Crystal; System; Theory; Remark; Result
CH2CH adsorbed on Ru(10-15); -; RPBE//rev-vdW-DF2; the same calculation in rev-vdW-DF2 missed its lab check; formation energy relative to CH₄(g) and H₂(g) 2.16 eV
CH₃CH(CH₃)NCHCHNC(CH₃)CH₃ adsorbed on NiSi(111) exposing both Ni and Si atoms; -; optB88-vdW//rev-vdW-DF2; "the same calculation in rev-vdW-DF2 missed its lab check; the surface itself rearranges"; ΔE_form with CH₄, NH₃ and H₂ gases as the energy reference 5.53 eV
C2 adsorbed on Si-terminated tetragonal MoSi2(112); -; r2SCAN+rVV10//rev-vdW-DF2; the same calculation in rev-vdW-DF2 missed its lab check; formation energy relative to CH₄(g) and H₂(g) 4.45 eV
MoCp2 adsorbed on Si-terminated Mo3Si(110); -; RPBE//rev-vdW-DF2; the same calculation in rev-vdW-DF2 missed its lab check; E_form (ref. Mo(s), CH₄(g), H₂(g)) 13.53 eV
molecular H₂ interstitial defect in amorphous InGaO (In/Ga = 1/1); averaged over sites adjacent to voids, E_F at the CBM, relative to H₂ gas; DD-PBE0; "a learned potential made the glass; not checked against measurements"; energy to form the defect with net charge 0 and H₂ intact 0.28 eV
interstitial O in amorphous InGaZnO4; at a site where it rests at charge 0 as a peroxide ion, with O bonded to Ga at 1.96 Å, Zn at 2.07 Å, In at 2.38 Å, and O bonded to Ga at 2.05 Å, Ga at 2.12 Å, In at 2.38 Å, Fermi level at the conduction band minimum, against ½O2; DD-PBE0; "a learned potential made the glass; not checked against measurements, and a related check on crystals missed; one site in one model; includes a lasting rearrangement of the glass"; charged-state formation energy (q = -2) -2.25 eV
near-interface H_i at the GaN(0001)/pseudomorphic Al₀.₂₅Ga₀.₇₅N interface; 5.2 Å into the Al0.25Ga0.75N from interface 2, the N face, (000-1), of GaN against Al0.25Ga0.75N, bonded to 1 Ga + 1 N at charge +1, bonded to 3 Ga at charge -1, Fermi level at the VBM of GaN, against H2 molecules; HISS; "one site in one model; not checked against measurements"; "ΔH_f (q = +1) -1.06 eV; ΔH_f (q = 0) 3.11 eV; ΔH_f (q = -1) 5.38 eV"
Hf(MeCp)(NH3) adsorbed on Hf/N-terminated HfN(100); -; rev-vdW-DF2; "this method missed its lab check; the program warned about an electronic state"; formation energy relative to Hf(s), CH₄(g), NH₃(g) and H₂(g) 4.84 eV